Computed values

crystal; symmetry; functional; formation energy [eV/atom]; lab value
rocksalt OZn; Fm-3m, cubic; r2SCAN; -1.53; OZn (P63mc): formation enthalpy -348.28 kJ/mol (298.15 K)
Hf2CuGe2; C2/m; r2SCAN; -0.60; -
WGe2; Pnma; r2SCAN; 0.07; -
Sb3AsS6; R3m; r²SCAN+rVV10; -0.18; -
orthorhombic La2NiS; Cmcm, orthorhombic; r²SCAN+rVV10; -1.31; -
orthorhombic KPb3Te4; Cmmm, orthorhombic; r²SCAN+rVV10; -0.55; -
tetragonal Hf2RhTa2; I4/mmm, tetragonal; r2SCAN; -0.37; -
monoclinic Ca3CuSr; P2_1/m, monoclinic; r2SCAN; 0.00; -